We ran r2SCAN on monoclinic Mo4W5 in C2/m, monoclinic (biaxial ε_∥ = -1%, (001) plane) and found that its average volume per atom is 15.7 Å^3/atom.